Calculated properties

Crystal  Functional  Remark  Result
a single Si adatom on Rh(111)  transition-state theory on PBEsol  the same calculation in r2SCAN+rVV10 missed its lab check on barriers  hop frequency per pathway in the easiest direction at 25 °C 2.2e+07 s⁻¹; hop frequency per pathway in the easiest direction at 100 °C 2.6e+08 s⁻¹; hop frequency per pathway in the easiest direction at 250 °C 4.5e+09 s⁻¹; hop frequency per pathway in the easiest direction at 400 °C 2.2e+10 s⁻¹
single hydrogen adatom on a bare NiAl(110) surface  transition-state theory on r²SCAN+rVV10  this method missed its lab check on barriers  hop frequency per pathway in the easiest direction at 25 °C 1.4e+09 s⁻¹; hop frequency per pathway in the easiest direction at 100 °C 8.9e+09 s⁻¹; hop frequency per pathway in the easiest direction at 250 °C 7.3e+10 s⁻¹; hop frequency per pathway in the easiest direction at 400 °C 2.3e+11 s⁻¹
a single Fe adatom on Pt(111)  transition-state theory on PBEsol with r²SCAN+rVV10's prefactor  the same calculation in r2SCAN+rVV10 missed its lab check on barriers  hop frequency per pathway in the easiest direction at 25 °C 5.3e+08 s⁻¹; hop frequency per pathway in the easiest direction at 100 °C 3.1e+09 s⁻¹; hop frequency per pathway in the easiest direction at 250 °C 2.3e+10 s⁻¹; hop frequency per pathway in the easiest direction at 400 °C 7e+10 s⁻¹
individual F atom on the (100) surface of Ir  transition-state theory on RPBE with r²SCAN+rVV10's prefactor  the same calculation in r2SCAN+rVV10 missed its lab check on barriers; only a scale, as the barrier is under 3 kT  hop frequency per pathway in the easiest direction at 250 °C 4.6e+11 s⁻¹; hop frequency per pathway in the easiest direction at 400 °C 9e+11 s⁻¹